Calculated properties

* Ga₂Be₄Ge₃SiN₁₀ (No. 5): r2SCANh calculated Eg 4.3 eV
* Ti2Si5 (Pmmn): r2SCAN calculated Eg 0.0 eV